Relaxed structures from a DFT study of the recoil ejection of GaF from the surface of initially bare amorphous InGaZnO4, then modified (O replaced by 2 F: 3.4 per nm²); 2 Ga-F and 1 F-Zn bonds to the surface and whose Ga lies 1.52 Å below the highest atom

They can include metastable forms, forms that only their symmetry keeps from distorting, and reference structures, such as a clean host or a free molecule. Many lattices were held, and may come from another functional. Learned potentials proposed many of the starting structures, and made any amorphous part.

A slab (8 F, 12 Ga, 6 H, 12 In, 47 O and 12 Zn atoms), relaxed in r2SCAN with the first 49 atoms held:
97
Lattice="10.829 0 0 0.3179 10.7511 0 0 0 25.2" pbc="T T F"
H 6.159 1.301 2.038
H 9.985 6.903 2
O 6.706 1.677 2.732
H 1.831 8.44 2.737
O 10.09 6.826 2.95
O 8.868 9.608 3.05
H 6.772 5.285 3.134
O 2.513 8.651 3.381
H 3.297 10.146 3.561
Zn 3.717 7.121 3.902
Zn 6.086 3.032 4.03
O 6.423 4.947 3.963
O 2.601 5.678 4.016
In 7.698 0.346 4.124
Zn 0.766 6.134 4.088
Ga 9.493 8.29 4.071
O 3.888 10.652 4.162
O 5.386 7.717 4.442
O 4.489 2.702 5.114
O 0.259 7.92 5.051
O 1.716 3.176 5.243
Zn 1.709 9.127 5.236
Ga 4.83 9.322 5.173
O 7.258 2.042 5.269
In 2.622 1.39 5.402
H 9.552 5.044 5.396
O 10.501 5.272 5.447
O 6.345 10.305 5.376
O 8.415 7.617 5.45
In 3.377 4.463 5.578
In 6.727 6.307 5.645
O 9.246 10.389 5.787
O 0.994 0.127 5.881
O 3.435 8.629 6.243
In 5.629 1.426 6.6
O 8.09 4.944 6.619
O 4.987 5.459 6.582
Ga 10.218 0.599 6.681
O 9.913 2.411 6.734
Zn 8.079 2.971 6.749
In 10.23 7.105 6.838
In 7.68 9.351 6.783
In 0.573 3.853 6.89
O 3.678 0.929 7.12
O 2.184 5.177 7.183
Zn 4.381 7.154 7.381
O 6.287 7.765 7.385
O 6.467 2.804 7.964
Zn 2.419 8.977 7.968
O 0.53 8.506 7.873
O 6.528 0.09 8.022
O 10.428 5.501 8.144
Zn 5.416 4.368 8.206
O 1.476 2.496 8.391
O 9.965 0.373 8.536
Ga 8.706 4.988 8.46
O 8.72 8.422 8.474
Ga 2.754 1.207 8.699
O 3.258 7.344 8.908
Ga 7.059 7.725 9.096
Ga 10.287 9.36 9.105
O 2.476 10.347 9.203
O 8.95 3.365 9.304
In 2.289 5.453 9.293
O 7.437 5.924 9.46
O 4.184 4.451 9.611
In 6.434 1.295 9.683
In 10.701 2.076 9.707
F 4.277 1.498 9.79
O 5.815 8.397 10.264
O 0.941 4.306 10.558
F 10.614 6.786 10.619
Zn 4.06 7.614 10.767
O 6.52 3.011 10.94
O 10.671 9.604 10.894
Zn 1.789 10.209 11.007
O 1.38 1.391 11.086
Ga 8.321 3.289 11.092
O 7.539 10.725 11.116
Ga 5.013 4.197 11.303
F 2.789 6.178 11.294
Ga 7.476 6.113 11.449
O 9.489 1.97 11.498
O 8.097 7.824 11.637
F 3.001 8.943 11.742
Ga 6.772 9.163 11.692
O 8.855 4.906 11.826
Ga 10.73 5.299 11.796
O 5.764 5.786 11.806
Zn 9.026 0.195 11.867
In 2.093 3.085 11.933
Zn 9.977 8.186 12.113
O 3.942 3.382 12.494
F 0.583 4.063 13.106
F 10.722 6.656 13.098
F 5.756 9.171 13.127
F 9.517 9.714 13.316
